1. vacant As site near the interface of Al2O3 with As-terminated GaAs(001), 3.6 Å into the GaAs from interface 1, the upper As-terminated (001) face of GaAs against Al2O3, at a site bonded to 4 Ga: HISS (remark: one site in one model; includes a wider rearrangement of the stack; the defect moves or rebonds away from this site; not converged with the cell's size; the same calculation in HSE06 missed its lab check) effective correlation energy U (charge 0) -0.25 eV
2. As on Ga's site near the interface of pseudomorphic In0.5Ga0.5As on InP(001), 2.3 Å into the In0.5Ga0.5As from interface 1, at a site bonded to 4 As: DFT-HSE06 (remark: one site in one model; this method missed its lab check) effective correlation energy U (charge +1) 0.29 eV
3. Zn replacing Al near the interface of an amorphous Al2O3 layer on amorphous InGaZnO4, layer: amorphous Al2O3, distance from interface 2: 2.0 Å, bonded atoms: 4 O: TASK (remark: one site in one model; involves a charge at which the stack's own anions bond to each other; not converged with the cell's size; the same calculation in HSE06 missed its lab check) effective correlation energy U (charge 0) 0.57 eV
4. germanium vacancy (V_Ge) in the vicinity of the Ge(001)-HfO2 interface, in Ge, 3.2 Å from interface 1 (upper Ge(001) face in contact with HfO2), site coordinated by 4 Ge: DFT-HSE06 (remark: one site in one model; includes a wider rearrangement of the stack; an unsure charge correction; this method missed its lab check) effective correlation energy U (charge +3) 0.14 eV, effective correlation energy U (charge +2) 0.57 eV, effective correlation energy U (charge +1) 0.43 eV
5. Si at the C site near the SiO2/polar 4H-SiC interfaces, model no. 3, in 4H-SiC, 6.4 Å from Si-face SiO2/4H-SiC(0001) interface 1, site coordinated by 4 Si: TASK (remark: one site in one model; the same calculation in HSE06 missed its lab check) effective correlation energy U (charge +1) 0.53 eV
6. N_O near the SiO2/Al0.25Ga0.75N polar-face interfaces, 2.2 Å into amorphous SiO2 from interface 1 (metal-polar Al0.25Ga0.75N(0001)/SiO2), site bonded to 2 Si: DFT-r2SCAN (remark: one site in one model; includes a wider rearrangement of the stack; the same calculation in HSE06 missed its lab check) effective correlation energy U (charge +1) 0.04 eV, effective correlation energy U (charge 0) 0.34 eV, effective correlation energy U (charge -1) 3.65 eV
7. O vacancy near the interface of a Hf0.5Zr0.5O2 and SiO2 bilayer on Si(001), Hf0.5Zr0.5O2 outermost, 2.7 Å into the amorphous Hf0.5Zr0.5O2 from interface 2, the first interface of SiO2 with Hf0.5Zr0.5O2, at a site bonded to 1 Hf + 2 Zr: HISS (remark: one site in one model; includes a wider rearrangement of the stack; not converged with the cell's size; a lower structure may be missing; the same calculation in HSE06 missed its lab check) effective correlation energy U (charge +1) -0.04 eV
8. Zn replacing Hf near the interface of an amorphous HfO2 layer on amorphous InGaZnO4, layer: amorphous HfO2, distance from interface 2: 0.5 Å, bonded atoms: 8 O: DFT-HSE06 (remark: one site in one model; involves a charge at which the stack's own anions bond to each other; not converged with the cell's size; this method missed its lab check) effective correlation energy U (charge -1) -0.11 eV